Calculations on a Cl atom (in Cl3Si; bonded to Si; one of 3 alike) of reacted SiCl4 (split into Cl3Si (on O) and Cl (on Si)) on amorphous SiO2 with 4.1 Si-CH3 per nm² (coverage 0.69 per nm²) with r2SCAN on r2SCAN+rVV10 geometries (remark: one small patch, and a learned potential made the glass; other products may be lower) yield a Bader charge of Cl (ground state) of -0.74 e, a Bader charge of Cl (with the core hole, counting its charge) of 0.03 e, an adsorbate's gain of Bader electrons with the core hole (which overstates the charge transfer) of 0.11 and a range of the initial-state Cl 2p3/2 shifts over the like atoms (highest less lowest) of 0.17 eV. Calculations on Cl migration by the interstitial mechanism in Ir in Fm-3m (at the highest saddle for diffusion in three dimensions, Cl next to 7 Ir) with DFT (r2SCAN) yield a Bader charge of Cl of -0.39 e and a Bader volume of Cl of 10.5 Å³. Calculations on a Cl atom (bonded to W; one of 4 alike) of intact adsorbed WOCl4 on a-Al2O3 (7.2 OH/nm²) (coverage 0.90 per nm²) with r2SCAN on r2SCAN+rVV10 geometries (remark: one small patch, and a learned potential made the glass; the surface is metastable, as it has a lower form; a bond of the surface opens) yield a Bader charge of Cl (ground state) of -0.51 e, a Bader charge of Cl (with the core hole, counting its charge) of 0.09 e and an adsorbate's gain of Bader electrons with the core hole (which overstates the charge transfer) of 0.10. Calculations on a Cl atom (in CH3AlCl; bonded to Al, and to Mo of the surface) of reacted AlMe2Cl (split into CH3AlCl (on Mo and O) and CH3 (on Mo)) on Mo(110) surface with a 1/2 ML (2×1) oxygen overlayer in threefold sites (coverage 0.89 per nm²) with r2SCAN on r2SCAN+rVV10 geometries (remark: other products may be lower) yield a Bader charge of Cl (ground state) of -0.77 e, a Bader charge of Cl (with the core hole, counting its charge) of -0.09 e and an adsorbate's gain of Bader electrons with the core hole (which overstates the charge transfer) of 0.35. Calculations on a Cl atom (in Cl2MoO; bonded to Mo) of the adsorbed product of the step MoO2Cl2 → MoOCl2* + O* on pristine Ru(0001) (coverage 0.99 per nm²) with r2SCAN on r2SCAN+rVV10 geometries (remark: the product may have lower forms) yield a Bader charge of Cl (ground state) of -0.53 e, a Bader charge of Cl (with the core hole, counting its charge) of 0.02 e and an adsorbate's gain of Bader electrons with the core hole (which overstates the charge transfer) of 0.78. With r2SCAN on r2SCAN+rVV10 geometries, we obtain for a Cl atom (bonded to Si; Cl-Si 2.08 Å; one of 4 alike) of intact adsorbed Si2Cl6 on clean (100) surface of silicon with p(2×2) ordering of buckled dimers (coverage 0.85 per nm²) (remark: at best metastable, as a reacted form is lower) a Bader charge of Cl (ground state) of -0.73 e, a Bader charge of Cl (with the core hole, counting its charge) of -0.02 e, an adsorbate's gain of Bader electrons with the core hole (which overstates the charge transfer) of 0.35 and a range of the initial-state Cl 2p3/2 shifts over the like atoms (highest less lowest) of 0.22 eV. With r2SCAN on r2SCAN+rVV10 geometries, we obtain for a Cl atom (bonded to Zn; accepting 2 H bonds from O) of intact adsorbed ZnCl2 on a-InGaZnO4 (6.9 OH/nm²) (coverage 0.86 per nm²) (remark: one small patch, and a learned potential made the glass; the surface is metastable, as it has a lower form; a bond of the surface opens) a Bader charge of Cl (ground state) of -0.66 e, a Bader charge of Cl (with the core hole, counting its charge) of 0.06 e and an adsorbate's gain of Bader electrons with the core hole (which overstates the charge transfer) of 0.21.